{"compound": "LuLiS2", "space_group": "R-3m, no. 166", "method": "LDA", "hole conductivity effective mass (directional harmonic mean) [m_e]": 0.795}